Calculations on MgSnN2 (magnesium tin nitride) (No. 156) with PBE yield a bulk elastic modulus of 113 GPa.
Calculations on Cs2HgS2 (No. 55) (biaxially strained by +2.4% in the (010) plane) with MACE-MPA-0 (machine-learned potential) yield a mean atomic volume of 40.2 A^3/atom.